First-principles data

- AgHS (Aem2, orthorhombic): rVV10 volume 18.8 Å³ per atom
- ordered Hf0.25Ti0.75C (Cmce, orthorhombic): r2SCAN volume 11.4 Å³ per atom
- Ag3LiCl4 (I-42m, tetragonal): PBEsol volume 24.1 Å³ per atom
- Fe3Pt2 (I4/mmm): PET-OMat-S (machine-learned potential) volume 13.7 Å³ per atom